DFT results

| compound | symmetry | case | theory | remark | heat of formation [eV atom⁻¹] | expt. |
|---|---|---|---|---|---|---|
| Ga2Al2PSbAs2 | Pm | - | WC | - | -0.32 | - |
| Hf4C2AsS | P-6m2 | - | BEEF-vdW | doubtful: it includes the strain energy of another functional's geometry | -1.17 | - |
| titanium trisulfide (TiS3) | #63 | - | DFT (LDA) | doubtful: it includes the strain energy of another functional's geometry | -1.24 | - |
| CrAlSe3 | P21/m | sheet, 1 layer | SevenNet-0 (machine-learned potential) | doubtful: it includes the strain energy of another functional's geometry | -0.68 | - |
| Cs3K3TeS2Se3 | R3 | - | SevenNet-0 (machine-learned potential) | - | -0.98 | - |
| Fe4Al3Si | #123 | - | DFT-r2SCAN | doubtful: it includes the strain energy of another functional's geometry | -0.20 | - |
| Ti3RuZn2 | #123 | - | MACE-MPA-0 (machine-learned potential) | - | -0.37 | - |
| HfVTa4Si4 | #83 | - | LAK | doubtful: it includes the strain energy of another functional's geometry | -0.58 | - |
| CaAuGa | C2/m | - | r2SCAN+SOC | doubtful: it includes the strain energy of another functional's geometry | -0.76 | - |
| Gd3Ni3AlGa2 | Amm2 | - | SevenNet-0 (machine-learned potential) | - | -0.63 | - |
| Pd4Te | P-421c | - | r2SCAN+SOC | doubtful: it includes the strain energy of another functional's geometry | -0.19 | - |
| Y4CSn2 | #139 | - | SG4 | doubtful: it includes the strain energy of another functional's geometry | -0.75 | - |
| Zr6Bi2SbO6 | #69 | - | MACE-MPA-0 (machine-learned potential) | - | -2.21 | - |
| SrTa4O11 | #182 | - | optB86b-vdW | doubtful: it includes the strain energy of another functional's geometry | -3.17 | - |
| Ti4Pt2SiGe3 | #38 | - | DFT-PBEsol | - | -0.78 | - |
| Pd8Al2Sb | #12 | - | r2SCAN+SOC | doubtful: it includes the strain energy of another functional's geometry | -0.59 | - |
| ordered AlP0.4As0.6 | #44 | - | DFT-r2SCAN | - | -0.67 | - |
| La2PTe | Pmmn | - | PET-OMAD-S (machine-learned potential) | - | -1.48 | - |
| SrIrCoO6 | #149 | - | DFT (LDA) | doubtful: it includes the strain energy of another functional's geometry | -1.73 | - |
| Sc5Co2 | #15 | - | BEEF-vdW | doubtful: it includes the strain energy of another functional's geometry | -0.23 | - |
| Cs2KRbAs6 | #42 | - | PET-MAD-S 1.6 (machine-learned potential) | - | -0.56 | - |
| TaMo4S10 | #8 | freestanding sheet, 1-layer-thick film | rev-vdW-DF2 | doubtful: it includes the strain energy of another functional's geometry | -1.04 | - |
| ordered Cs0.8K0.2Au | #123 | - | WC | - | -0.24 | - |
| At2Br | #5 | freestanding sheet, 1-layer-thick film | HSE06+D3(BJ) | doubtful: it includes the strain energy of another functional's geometry | -0.25 | - |
| CaPd2Au4 | I4/mmm | - | DFT-HSE06 | - | -0.45 | - |
| Pb3O4 | Pbam | - | DFT (LDA) | doubtful: it includes the strain energy of another functional's geometry | -1.25 | Pb3O4 (P42/mbc): formation enthalpy -718.4 kJ/mol (298.15 K) |
| Hg3SSe2 | Cmc21 | - | WC | doubtful: it includes the strain energy of another functional's geometry | -0.21 | - |
| La2PdNiCu | #11 | - | PET-OMat-S (machine-learned potential) | - | -0.46 | - |
| V5GaAl2 | I4/mmm | - | DFT-r2SCAN | - | -0.23 | - |
| ordered Sn0.5Ge0.5O2 | #109 | - | rev-vdW-DF2 | doubtful: it includes the strain energy of another functional's geometry | -1.79 | - |
| LuCuO2 | #166 | - | DFT-r2SCAN | - | -2.58 | - |
| Ti4Ru5Si | P4/mmm | - | DFT-r2SCAN | - | -0.83 | - |